Computed values

When In2AsSb (P4/nmm) (started as Pmmn) is calculated with DFT-LDA (remark: doubtful), the electronic density of states near the Fermi level (within about 0.2 eV) is 0.344 states/eV per atom.
We ran SG4 on Sc3AuGa3Ge2 (P-62m) and found that its electronic density of states near the Fermi level (within about 0.2 eV) is 0.527 states/eV per atom.
We ran vdW-DF-cx on NbMo2SiN2 (P4mm) and found that its electronic density of states near the Fermi level (within about 0.2 eV) is 0.735 states/eV per atom.
When B2 nickel monoaluminide (Pm-3m) is calculated with r2SCAN-L, the electronic density of states near the Fermi level (within about 0.2 eV) is 0.418 states/eV per atom and the Fermi-surface average of vF is 7.261 10⁵ m/s.
We ran HSE on Ir3Fe3Cu2 (Cmmm) (-1.2% (001) biaxial strain) and found that its electronic density of states near the Fermi level (within about 0.2 eV) is 0.360 states/eV per atom, its spin polarization near EF is -25.13 % and its highest spin magnetic moment among all atomic sites is 3.548 Bohr magnetons.
When Sc2N (P6_3mc) is calculated with r²SCAN, the electronic density of states near the Fermi level (within about 0.2 eV) is 0.698 states/eV per atom.
When AuCuZn2 (Pmmn) (-2.4% (001) biaxial strain) is calculated with HSEsol, the electronic density of states near the Fermi level (within about 0.2 eV) is 0.220 states/eV per atom.
When CrMo4Ni (P3m1) (keeping the WMo4Ni lattice) is calculated with BEEF-vdW, the electronic density of states near the Fermi level (within about 0.2 eV) is 1.178 states/eV per atom, the spin polarization near EF is -6.64 % and the highest spin magnetic moment among all atomic sites is 0.945 Bohr magnetons.
We ran GGA-PBEsol on ZrFeSi (P4/nmm) and found that its electronic density of states near the Fermi level (within about 0.2 eV) is 0.606 states/eV per atom, its GH is 86.33 GPa, its VRH Young's modulus is 219.4 GPa, its single-crystal elastic constant C11 is 254.1 GPa, its single-crystal elastic constant C12 is 91.57 GPa and its single-crystal elastic constant C13 is 122.3 GPa.
When HfPd6Sn (P4/mmm) is calculated with HSE, the electronic density of states near the Fermi level (within about 0.2 eV) is 0.158 states/eV per atom.
When OsRuRh8 (P2/m) (-1% (100) biaxial strain) is calculated with OFR2 (remark: doubtful: the average over energy may be far from the value at the Fermi level itself, and can even change the other way), the electronic density of states near the Fermi level (within about 0.2 eV) is 1.154 states/eV per atom.
We ran DFT-LDA on MgIr2CoC (P4/mmm) and found that its electronic density of states near the Fermi level (within about 0.2 eV) is 0.642 states/eV per atom and its highest spin magnetic moment among all atomic sites is 0.001 Bohr magnetons.
When ScCu5Sb (P4/mmm) is calculated with GGA-PBEsol, the electronic density of states near the Fermi level (within about 0.2 eV) is 0.473 states/eV per atom.
We ran mBEEF on L12 TiPd3 (Pm-3m) and found that its electronic density of states near the Fermi level (within about 0.2 eV) is 0.409 states/eV per atom and its Fermi-surface average of vF is 2.475 10⁵ m/s.
We ran r2SCAN-L on B2 TiAl (Pm-3m) and found that its electronic density of states near the Fermi level (within about 0.2 eV) is 1.047 states/eV per atom and its Fermi-surface average of vF is 2.895 10⁵ m/s.
We ran DFT-LDA on Al3PAs2 (Immm) and found that its electronic density of states near the Fermi level (within about 0.2 eV) is 0.363 states/eV per atom.
When monogermane (GeH4) (Cmcm) is calculated with r²SCAN, the electronic density of states near the Fermi level (within about 0.2 eV) is 0.126 states/eV per atom.
We ran BEEF-vdW on Ti2Ni4ZnAl (P-3m1) (-2.4% uniaxial strain along [1-100]) and found that its electronic density of states near the Fermi level (within about 0.2 eV) is 0.822 states/eV per atom, its elastic strain energy is 4.055 meV per atom and its uniaxial tensile stress (negative in compression) is -3.893 GPa.
When La2HfRh4Ge3 (P-4m2) (-2% (100) biaxial strain) is calculated with r2SCAN-L, the electronic density of states near the Fermi level (within about 0.2 eV) is 0.527 states/eV per atom.
We ran BEEF-vdW on MoIr5 (Cmmm) and found that its electronic density of states near the Fermi level (within about 0.2 eV) is 0.754 states/eV per atom.
When Y3PbB (Pm-3m) is calculated with PBEsol+U+SOC, the electronic density of states near the Fermi level (within about 0.2 eV) is 0.348 states/eV per atom.
We ran r2SCAN+SOC on Ga2As2Se3Te3 (P2/m) and found that its electronic density of states near the Fermi level (within about 0.2 eV) is 0.348 states/eV per atom.
We ran GGA-PBEsol on Hf2IrPtCu2Al2 (P-4m2) and found that its electronic density of states near the Fermi level (within about 0.2 eV) is 0.494 states/eV per atom.
We ran GGA-PBEsol on Ti2CoNi (I4/mmm) (keeping the Ti2CoAl lattice) and found that its electronic density of states near the Fermi level (within about 0.2 eV) is 1.628 states/eV per atom.